Computed values

[HSE06 hybrid DFT] monoclinic hafnium(IV) oxide, W-Al pair (W_Hf–Al_Hf), charge -2, spin 3/2, about C1 symmetry, nucleus: Hf with 7 O at 2.02 to 2.27 Å, 3.36 Å from the atom with the most spin: site spin magnetisation (Voronoi-cell integration) = 0.011 electrons, s-projected spin magnetization within the atom's PAW sphere = 0.001 electrons, d contribution to the site's PAW-sphere spin magnetisation = 0.010 electrons
[r2SCAN on HSE06 geometries] 3C-SiC (F-43m), Pt on Si's site, 3C polytype, charge -1, spin 3/2, about Td symmetry, nucleus: C with 4 Si at 1.88 to 1.89 Å, 3.62 Å from the atom with the most spin, mean of 12 alike: site spin magnetisation (Voronoi-cell integration) = 0.008 electrons